## amorphous In-Ga-Zn oxide (In:Ga:Zn = 5:1:3), O atom (neighbours Ga at 1.84 Å (which has 4 O), Zn at 1.94 Å (4 O), Zn at 2.20 Å (5 O), Zn at 2.40 Å (5 O); 3.26 Å from the defect) at an O vacancy (charge +2; the missing O was bonded to 2 In and 2 Zn; nearest metals Zn at 2.4 Å, In at 2.6 Å, Zn at 2.6 Å, In at 2.7 Å and In at 3.3 Å)
LAK ΔSCF on r2SCAN geometries results
remark: not checked against measurements; a learned potential made the glass; includes a lasting rearrangement of the glass; without the cell's charged background, about 0.2 eV higher per unit of positive charge
EB(O 1s) − ⟨EB(O 1s, defect-free film)⟩: -0.21 eV

## splitting of surface-bound SiH3N(CH3)2 into surface-bound SiH2N(CH3)2 and H on the Ni/Si-terminated (111) face of NiSi already carrying 3.5 N(CH3)2 adsorbates per square nanometer, surface cell area 1.16 nm²
optB88-vdW//rev-vdW-DF2 results
remark: the same calculation in rev-vdW-DF2 missed its lab check on clean surfaces' barriers; the barrier may be far too high, as the path may not begin at the reactant's lowest pose; getting through the layer probably has a higher barrier; it binds differently on the clean surface; the clean surface's value is doubtful
ETS(covered) − ETS(clean), both relative to the gas phase: 1.34 eV

## (-111) surface of monoclinic HfO2, hydroxylated with 2.3 terminal and 2.3 bridging OH groups per nm², after exchange of OH for Br at 3.1 per nm², recoil ejection of Br from the surface, Br recoil perpendicular to and away from the surface, site 0.29 Å below the outermost atom, 2 Br–Hf surface bonds, cell area 1.31 nm², 0 K
r2SCAN molecular dynamics results
remark: not checked against measurements; it probably comes clear as an ion, and the cost of making it neutral is counted
Eth for recoil ejection: 6.02 eV
recoil threshold energy normalised by the frozen-atom removal energy: 1.17

## C–SiCl bond scission in cyclo[C(CH3)(SiCl)CHCHCHCH]* giving (MeCp)* + SiCl* on Si-terminated ZrSi2(021) (lattice axes c < a < b)
r2SCAN+rVV10//rev-vdW-DF2 results
remark: not checked against measurements
reaction energy relative to isolated adsorbed species, without coadsorbate interactions: -0.92 eV

## interstitial H atom close to the interface of amorphous SiO2 with single-layer MoS2, 0.4 Å from interface 2 on the monolayer MoS2 side, q = +1: bonded to 1 O, q = -1: bonded to 1 S
r2SCAN+rVV10 results
remark: one site in one model; shallow levels aren't counted
most stable charge state for EF at the valence band maximum of monolayer MoS2: 1 e
lowest-energy charge state when the Fermi level is at the conduction band edge of the MoS2 monolayer: -1 e

## CO adsorbed on Ge(110)-(1×1)-H with monolayer H termination of the top Ge atoms, molecular adsorption, coverage 0.74 nm⁻²
ωB97M-V//r2SCAN+rVV10 results
remark: not checked against measurements
adsorption energy, defined as E(adsorbate/surface) − E(surface) − E(free adsorbate): -0.11 eV

## beta-Ga2O3 in C2/m, C on O's site, charge -1, spin 1/2, on the O site with 3 Ga at a mean 1.87 Å, about Cs symmetry, nucleus: Ga with 1 C at 1.90 Å and 5 O at 1.97 to 2.24 Å, 1.9 Å from the atom with the most spin
hybrid DFT (HSE06) results
remark: the isotropic part lacks core polarization
⁶⁹Ga isotropic hyperfine coupling: -220 MHz
anisotropic part (A∥ − a_iso)/2 of the ⁶⁹Ga hyperfine interaction: 6.52 MHz

## GaN(0001) surface with Cl at three-quarter coverage with respect to the top Ga layer, one impact of a neutral 5 eV H atom, at normal incidence onto a 0 K slab, aimed 0.1 Å from the highest Ga, flight line 1.78 Å from Cl (height 1.8 Å above the top) and 1.85 Å from Cl (height 1.8 Å above the top)
r2SCAN molecular dynamics results
remark: one trajectory, not a mean
H projectile depth at deepest penetration (from the topmost host atom, positive downward): -1.04 Å
projectile–Cl distance of closest approach: 1.80 Å
projectile–Ga distance of closest approach: 1.05 Å
projectile–N distance of closest approach: 2.46 Å
maximum N recoil energy in the slab: 0.01 eV
maximum Ga recoil energy in the slab: 0.30 eV

## non-crystalline InGaZnO4 formed by cooling at 270 kelvin per picosecond, Ga atom (bonded to 4 O; 3.40 Å from the defect) at an O vacancy with one H 4.6 Å away (charge +1; as H on metal; the missing O was bonded to 1 In and 3 Zn; the metals nearest to the vacant site are Zn at 1.9 Å, Zn at 2.3 Å, In at 2.6 Å, Zn at 2.9 Å and Ga at 3.2 Å)
DFT (r2SCAN) results
remark: not checked against measurements; a learned potential made the glass; includes a lasting rearrangement of the glass; without the cell's charged background, about 0.2 eV higher per unit of positive charge; with the core hole its sign may differ
initial-state Ga 1s core-level binding energy shift relative to the Ga average in the defect-free film: -0.52 eV
initial-state Ga 1s core-level shift (CLS) from the same atom's binding energy in the pristine structure: -0.43 eV

## SiC in P63mc, C-site N at the C-core Frank partial dislocation of vacancy character, 4H polytype, b = 1/4[0001], line direction ⟨11-20⟩, fault plane (0001), lowest-energy core found, one defect every 12.3 Å along the line
DFT (r2SCAN) results
d_min(N–X) in bulk, X = any neighboring atom, charge state +1: 1.91 Å
Löwdin charge of N in the bulk, charge state +1: -0.87 e

## amorphous 1:2:1 indium-gallium-zinc oxide, Zn atom (bonded to 4 O at 1.93 to 2.03 Å), non-defective cell, melt-quench realization 7
DFT (r2SCAN) results
remark: such values missed their lab check; a learned potential made the glass
nuclear quadrupole coupling constant C_Q of ⁶⁷Zn: 17.1 MHz
EFG asymmetry parameter η: 0.80

## dissociation of adsorbed SiF4 into adsorbed SiF3 and adsorbed F on the Si-terminated (011) surface of IrSi (b < a < c setting) precovered with 5.1 Cl per nm², surface cell area 1.57 nm²
harmonic transition-state theory on RPBE//rev-vdW-DF2 results
remark: the layer rearranges into a higher form than its reference, and a lower one may exist; the reactant is unbound in this method, so this means little
log10 of the forward rate constant in s⁻¹ at 200 °C: -12.1
log10 of the forward rate constant in s⁻¹ at 300 °C: -8.0
log10 of the forward rate constant in s⁻¹ at 400 °C: -5.2

## gaseous RhClBr2, name: dibromochlororhodium
G0W0@ωB97X-D3(BJ)//ωB97X-D3(BJ) results
remark: not checked against measurements; a ground state's spin is unsure
binding energy of occupied level 7, counted from the highest, with levels of like energy grouped: 13.1 eV
binding energy of occupied level 8, counted from the highest, with levels of like energy grouped: 13.2 eV
binding energy of occupied level 9, counted from the highest, with levels of like energy grouped: 13.5 eV
binding energy of occupied level 10, counted from the highest, with levels of like energy grouped: 13.8 eV
binding energy of occupied level 11, counted from the highest, with levels of like energy grouped: 24.2 eV
binding energy of occupied level 12, counted from the highest, with levels of like energy grouped: 24.9 eV

## amorphous In-Ga-Zn oxide (In:Ga:Zn = 1:4:1), In atom (bonded to 5 O at 2.07 to 2.14 Å), defect-free, quenched sample 6
HSE06 on r2SCAN geometries results
remark: such values missed their lab check, which had only other elements; a learned potential made the glass
quadrupole coupling constant C_Q of ¹¹⁵In: 259 MHz

## hydroxylated (101) face of α-cristobalite SiO2 with 4.9 OH nm⁻² present as single silanols, band of the bend of OH bonded to Mg and Si (the higher in wavenumber of 2 such; one mode per cell) at the reacting site after the step Mg-O-H* + HfCl4 → Mg-O-HfCl3* + HCl (earlier: MgCp2 binds at O-H and loses Cp as CpH, then H2O replaces the grafted group's Cp with OH, releasing CpH), cell area 1.6 nm²
rev-vdW-DF2 results
remark: not checked against measurements; the product may have lower forms
infrared band strength per cell for out-of-plane polarisation: 2.9 km/mol

## (2×1) Si(001) with H termination everywhere else, band of the bend of SiH bonded to Ge and two Si (2 modes per cell) at the reacting site after the step Ge2H6(g) → Ge2H5* + H* (at the two atoms of one dimer (bare Si and bare Ge)), cell area 2.4 nm²
r2SCAN+rVV10 results
remark: the product may have lower forms
intensity-weighted mean harmonic frequency: 624 cm-1
vibrational wavenumber in the harmonic approximation with hydrogen exchanged for deuterium: 464 cm-1